Calculated properties

1. TaSe2 in P-6m2: HSE06+D3(BJ) density of states N(E) averaged over approximately EF ± 0.4 eV 0.545 states/eV per atom
2. Sc3RhGa2 in P4/mmm: optB88-vdW (remark: doubtful: it includes the strain energy of another functional's geometry) ΔHf -0.8 eV/atom
3. LiLuC2O6 in R-3, point defect Cd_Lu, 1/4 substitution: PBEsol+U computed widest DOS gap near the Fermi level EF 4.185 eV, computed ε(lowest unoccupied) − ε(highest occupied) 0.000 eV
4. KFeGaH6 in C2: v2-sregTM electron effective mass m* 1.31 m_0